First-principles data

Calculations on tetragonal Ni5CuAl4 in P4/mmm, #123 with DFT-PBEsol yield a cell volume per atom of 12 A^3/atom.

With DFT-r2SCAN, we obtain for Vac_{Ba}^0 (site 1 of 2) in hexagonal Ba2IrO6 in P63mc, #186 (54-atom supercell) an electronic density of states near the Fermi level (within about 0.4 eV) of 0.584 states/eV per atom.

With PBEsol+DMFT, we obtain for a neutral vanadium antisite on the Mo site (site 1 of 2) in trigonal VMo2CrN4 in P3m1, #156 (32-atom supercell) a highest long-lived on-site d-electron moment in the paramagnetic (PM) phase of 0.647 μ_B and a largest instantaneous d-shell moment m_inst of 1.996 μ_B.

With DFT-HSE06, we obtain for the (100) surface of orthorhombic WPt5 in Cmmm, #65 (3.9 Å thick film) (remark: doubtful: it includes the strain energy of another functional's geometry) an E_surf of 2.1 J m⁻².